Calculated properties

## orthorhombic NiFeB₂ (010) in Pmc2₁, 7.8-Å-thick slab
LDA results
remark: doubtful
density of electronic states g(E) within roughly 0.2 eV on either side of the Fermi level: 0.799 states/eV per atom

## Pd, film, in (110) orientation,, t ≈ 8 Å, outermost Pd atoms replaced with Cu
optB88-vdW results
density of electronic states g(E) within roughly 0.2 eV on either side of the Fermi level: 1.385 states/eV per atom

## HfZr in P-6m2, (11-20) surface, 9.6 Å film
PBEsol results
remark: doubtful
density of electronic states g(E) within roughly 0.2 eV on either side of the Fermi level: 0.924 states/eV per atom

## monoclinic Sn₆Ge₃PbSi₂ (100) in C2, 19.9-Å-thick slab
RPBE results
density of electronic states g(E) within roughly 0.2 eV on either side of the Fermi level: 0.176 states/eV per atom

## orthorhombic HfSi₂ (100) in Fddd, 3.8-Å-thick slab
PBEsol results
density of electronic states g(E) within roughly 0.2 eV on either side of the Fermi level: 0.525 states/eV per atom

## orthorhombic Sn₄Pt (110) in Ccce, 8.3-Å-thick slab
PBE results
density of electronic states g(E) within roughly 0.2 eV on either side of the Fermi level: 0.471 states/eV per atom

## S in Pm-3m, (001) surface, 5.1 Å film
PBEsol results
density of electronic states g(E) within roughly 0.2 eV on either side of the Fermi level: 0.683 states/eV per atom

## TiTaSi₂, film, in (100) orientation,, ~10 Å thick, indexed on the ordered crystal's axes, outermost Ti replaced by W
r²SCAN results
remark: doubtful
density of electronic states g(E) within roughly 0.2 eV on either side of the Fermi level: 0.594 states/eV per atom